DFT results

Crystal; Symmetry; Functional; Result
monoclinic UYRb2S4; P2/m; r2SCAN+rVV10; "U-projected spin moment magnitude from a calculation with spin-orbit coupling 2.37 μB; total spin moment (SOC included) 2.87 μB per formula unit"
tetragonal Pt3MnY2Si4; P-4m2; DFT-r2SCAN; Mn-projected spin moment magnitude from a calculation with spin-orbit coupling 3.46 μB
GdTeCl; P4/nmm; r2SCAN+rVV10; Gd-projected spin moment magnitude from a calculation with spin-orbit coupling 6.99 μB
tetragonal Pt9RhY2; P4/mmm; DFT-r2SCAN; "Rh-projected spin moment magnitude from a calculation with spin-orbit coupling 0.94 μB; total spin moment (SOC included) 2.08 μB per formula unit"
cubic AlPtV6; Pm-3; DFT-r2SCAN; V-projected spin moment magnitude from a calculation with spin-orbit coupling 0.10 μB
trigonal PaLiKCl6; P-31c; r2SCAN+rVV10; "Pa-projected spin moment magnitude from a calculation with spin-orbit coupling 0.86 μB; total spin moment (SOC included) 0.93 μB per formula unit"
tetragonal Y4GeBi2; I-42d; r2SCAN+rVV10; "Y-projected spin moment magnitude from a calculation with spin-orbit coupling 0.21 μB; total spin moment (SOC included) 1.99 μB per formula unit"
triclinic OsLa3O8; P-1; DFT-r2SCAN; Os-projected spin moment magnitude from a calculation with spin-orbit coupling 0.32 μB
triclinic Ni(UO2)2(PO4)2·12H2O; P-1; r2SCAN+U+rVV10; "Ni-projected spin moment magnitude from a calculation with spin-orbit coupling 1.74 μB; total spin moment (SOC included) 2.00 μB per formula unit"
TaMn2Al5; I4/mmm; DFT-r2SCAN; "Mn-projected spin moment magnitude from a calculation with spin-orbit coupling 2.79 μB; total spin moment (SOC included) 5.16 μB per formula unit"
monoclinic OsBa2K3O6; C2/m; DFT-r2SCAN; Os-projected spin moment magnitude from a calculation with spin-orbit coupling 1.39 μB
tetragonal Rh2CoHf3; P4/mmm; DFT-r2SCAN; Co-projected spin moment magnitude from a calculation with spin-orbit coupling 1.62 μB
orthorhombic IrK2S2; Immm; DFT-r2SCAN; Ir-projected spin moment magnitude from a calculation with spin-orbit coupling 0.15 μB
cubic Pd4AcEu; F-43m; DFT-r2SCAN; "Eu-projected spin moment magnitude from a calculation with spin-orbit coupling 6.82 μB; total spin moment (SOC included) 7.16 μB per formula unit"
hexagonal Ga2CoHf6; P-62m; DFT-r2SCAN; "Co-projected spin moment magnitude from a calculation with spin-orbit coupling 0.01 μB; total spin moment (SOC included) 0.02 μB per formula unit"
rhombohedral Al3NiHf2; R-3m; DFT-r2SCAN; "Hf-projected spin moment magnitude from a calculation with spin-orbit coupling 0.26 μB; Ni-projected spin moment magnitude from a calculation with spin-orbit coupling 0.38 μB"
tetragonal MnTlBr2F; P4/mmm; r2SCAN+U+rVV10; Mn-projected spin moment magnitude from a calculation with spin-orbit coupling 4.06 μB
tetragonal CuPd9W2; P4/mmm; DFT-r2SCAN; W-projected spin moment magnitude from a calculation with spin-orbit coupling 0.00 μB
rhombohedral MgSr2SbO6; R-3; DFT-r2SCAN; "O-projected spin moment magnitude from a calculation with spin-orbit coupling 0.16 μB; total spin moment (SOC included) 1.00 μB per formula unit"
triclinic PuCu2AgCl8; P-1; r2SCAN+rVV10; "Cu-projected spin moment magnitude from a calculation with spin-orbit coupling 0.34 μB; Pu-projected spin moment magnitude from a calculation with spin-orbit coupling 3.74 μB; total spin moment (SOC included) 2.85 μB per formula unit"
Ag2HgAuI6; P1; r2SCAN+rVV10; Au-projected spin moment magnitude from a calculation with spin-orbit coupling 0.24 μB
rhombohedral Pu2NaF7; R-3m; r2SCAN+U; Pu-projected spin moment magnitude from a calculation with spin-orbit coupling 4.16 μB
tetragonal Sn2Rh2SrBa; P4mm; DFT-r2SCAN; "Rh-projected spin moment magnitude from a calculation with spin-orbit coupling 0.18 μB; total spin moment (SOC included) 0.44 μB per formula unit"
Am5As2O10Cl; C2/m; DFT-r2SCAN; Am-projected spin moment magnitude from a calculation with spin-orbit coupling 5.23 μB